compound  case  theory  remark  result
gas-phase reaction Mo(MeCp)(CO)2(NO) + Si(OH)(NH2)3 → Mo(OSi(NH2)3)(CO)2(NO) + MeCpH  second reactant: a molecular model of a silanol on nitride; surface modeled: silicon nitride; MeCpH: 1-methylcyclopentadiene  PW6B95-D3(BJ)//ωB97X-D3(BJ)  not checked against measurements; the new group bends back onto the metal, which a surface may not allow  ΔrH(298 K) 81.2 kJ mol⁻¹
gaseous [Ag(NEtMe)]2  -  ωB97M-V//PBE0-D3(BJ)  -  ground-state spin multiplicity 1
the gas-phase reaction [PbMe2]2 → 2 PbMe2  -  a collision-limit estimate on ωB97M(2)//PBE0-D3(BJ)  not checked against measurements; at the collision or kT/h limit  upper limit of log10 k∞ (k∞ in s⁻¹) at 400 °C 13.1
gaseous RuI2(CO)4  name: tetracarbonyldiiodoruthenium  binary-encounter-Bethe (BEB) theory on Hartree-Fock orbitals with an ωB97M-V threshold  not checked against measurements; Hartree-Fock's electronic state may differ from DFT's  total ionisation cross section σ_ion for 10 eV electrons 0.759 Å²; total ionisation cross section σ_ion for 12 eV electrons 2.81 Å²; total ionisation cross section σ_ion for 15 eV electrons 6.01 Å²; total ionisation cross section σ_ion for 20 eV electrons 10.3 Å²; total ionisation cross section σ_ion for 30 eV electrons 17.3 Å²; total ionisation cross section σ_ion for 50 eV electrons 22.8 Å²